| Crystal | Symmetry | System | Method | Remark | Result |
|---|---|---|---|---|---|
| HfRu2Si2 | I4/mmm | silicon-site germanium, substituted fraction x = 1/10 | r2SCAN meta-GGA | - | energy of substitution 0.9 eV |
| CsRbY2Se4 | P-6m2 | - | SevenNet-0 (machine-learned potential) | - | B0 33 GPa |
| CrGaAl2 | I4/mmm | chromium-site iron, substituted fraction x = 1/8 | r2SCAN meta-GGA | - | density of states N(E) averaged over approximately EF ± 0.4 eV 0.257 states/eV per atom; spin polarization ratio near the Fermi energy 1.46 %; total magnetic moment per cell 0.112 μB; largest single-site spin moment (m_max) 2.885 μB |
| Hf2Se3Te | P2/m | neutral oxygen interstitial, 24-site supercell | MN15 | doubtful | calculated max. energy gap near EF 1.008 eV; calculated HOMO-LUMO energy gap ΔEHL 1.008 eV |
| In4NP2As | Cm | (010) surface, 4.0 Å film | HSE06 hybrid DFT | - | electron affinity (EA) 3.5 eV |
| lithium trivanadate | P21/m | neutral oxygen vacancy defect (site 5 of 8), 48-site supercell | r2SCAN+D3(BJ)-ATM | - | total magnetic moment per cell 2 μB; largest single-site spin moment (m_max) 0.366 μB |
| Pb3Sn2Se4Te | R3m | (11-20) facet, 4.3 Å thick layer | DFT-LDA | - | E_vac − E_VBM 4.9 eV |
| In3GaAl2As6 | Cm | - | HSE06 hybrid DFT | - | unit-cell parameter a 13.80 Å; b 4.156 Å; c lattice constant 11.78 Å; ρ 4.992 g/cm^3; mean nearest-neighbour (NN) spacing 2.499 Å; lattice angle β of the conventional cell 115.3 degrees |
| germanium monosulfide | - | neutral sulfur vacancy defect in a sheet, 32-site supercell | HISS | doubtful | E_vac − E_VBM 6.4 eV |
| CaLa13Zr2 | Amm2 | small pair separation | r2SCAN meta-GGA | - | d_min(Ca–Ca) 3.609 Å |
| Y2C3N6 | C2/m | - | PET-OMAD-S (machine-learned potential) | - | E_form -0.9 eV atom⁻¹ |
| InAl5As6 | C2 | (100) surface, 18.3 Å film | HSE06 hybrid DFT | - | calculated band-gap energy 1.6 eV |
| TlMnSbI6 | P312 | - | HISS | - | largest single-site spin moment (m_max) 4.746 μB |
| LiLuNiGe | F-43m | - | HSE06 hybrid DFT | - | calculated band-gap energy 0.7 eV |
| Y6UO12 | R-3 | - | PBEsol+U | - | calculated max. energy gap near EF 3.029 eV; calculated HOMO-LUMO energy gap ΔEHL 3.029 eV |
| Pd3Ni3Ge2Si | P-62m | (10-10) facet, 5.4 Å thick layer | HSE06 hybrid DFT | - | density of states N(E) averaged over approximately EF ± 0.2 eV 0.284 states/eV per atom |
| NiTi2O5 | Cmcm | neutral oxygen vacancy defect (next to 2 Ni and 2 Ti), 48-site supercell | CAM-B3LYP | - | calculated HOMO-LUMO energy gap ΔEHL 3.036 eV; total magnetic moment per cell 10 μB; largest single-site spin moment (m_max) 1.726 μB |
| BaMg3La2 | P4/mmm | - | PET-MAD-S 1.6 (machine-learned potential) | - | G_VRH 14.02 GPa; Hill-averaged Young's modulus 35.52 GPa; C11 34.22 GPa; C12 21.55 GPa; C13 20.95 GPa; C33 33.00 GPa |
| CaMgZn2Al | I-4m2 | neutral aluminum vacancy defect, 25-site supercell, all Δμ = 0 relative to the elemental phases | vdW-DF2 | doubtful: it includes the strain energy of another functional's geometry | energy of formation 1.0 eV |
| Hf3Zr2S6Se4 | P3m1 | neutral Hf vacancy (next to 6 S), 45-atom cell, from the pure elements | MACE-MPA-0+D3(BJ) (machine-learned potential) | - | energy of formation 6.8 eV |
| AgCuGa2Se2Te2 | C2 | tellurium-site antimony, substituted fraction x = 1/10 | WC | doubtful: it includes the strain energy of another functional's geometry | energy of substitution 0.9 eV |
| RhCu2Al3 | P4/mmm | aluminum-site silicon (next to 6 Al, 4 Cu and 4 Rh), substituted fraction x = 1/12 | r2SCAN meta-GGA | - | density of states N(E) averaged over approximately EF ± 0.4 eV 0.319 states/eV per atom |
| V2TaNbO8 | Immm | - | HSE06 hybrid DFT | - | density of states N(E) averaged over approximately EF ± 0.4 eV 0.001 states/eV per atom; largest single-site spin moment (m_max) 1.640 μB |
| SrCa5Zn6 | Cmmm | (100) facet, 7.8 Å thick layer | r2SCAN meta-GGA | - | mean nearest-neighbour (NN) spacing 3.102 Å; film thickness t from the outermost nuclear positions 5.790 Å; smallest interatomic separation 2.981 Å |
| AuAg2In | I-4m2 | indium-site mercury, substituted fraction x = 1/8 | r2SCAN meta-GGA | - | density of states N(E) averaged over approximately EF ± 0.4 eV 0.300 states/eV per atom |
| V2MoFe | Pmma | - | PBEsol+SOC | - | net magnetization 0.1 μ_B/atom |
| Mg2RhAl3 | P63/mmc | neutral magnesium-on-rhodium antisite defect, 36-site supercell, all Δμ = 0 relative to the elemental phases | DFT (PBEsol) | - | energy of formation 2.8 eV |
| dizirconium silicide | I4/mcm | silicon-site cadmium, 25% Cd substitution | DFT (PBEsol) | - | density of states N(E) averaged over approximately EF ± 0.4 eV 0.772 states/eV per atom |
| Ti3MoRh2 | P-3m1 | rhodium-site silver (next to 8 Ti), substituted fraction x = 1/12 | HSE06 hybrid DFT | - | energy of substitution 3.4 eV |
| Fe2Co3Ni2 | - | (100) film, about 8 Å thick (on the ordered crystal's own axes), with Cu for the outermost Fe | HSEsol | - | density of states N(E) averaged over approximately EF ± 0.2 eV 0.389 states/eV per atom; spin polarization ratio near the Fermi energy -38.17 %; largest single-site spin moment (m_max) 3.171 μB |
| Ta5W3 | P4/mmm | - | r2SCAN meta-GGA | - | unit-cell parameter a 3.243 Å; c lattice constant 13.02 Å; ρ 17.67 g/cm^3; mean nearest-neighbour (NN) spacing 2.780 Å; smallest interatomic separation 2.770 Å |
| Sr4ZnHg3O8 | R-3m | - | DFT-LDA | - | hole effective mass mh* harmonically averaged over directions 1.223 m_0 |